DFT results

r2SCAN gives UZr2N3 (P-3m1) (temperature: 300) a four-phonon scattering rate of heat-carrying phonons normalized to their total rate at 300 K (Boltzmann equation, r2SCAN functional) of 7.2 % and a MFP below which phonons contribute 50% of κ_lat at 300 K (r²SCAN, BTE) of 83.0 nm.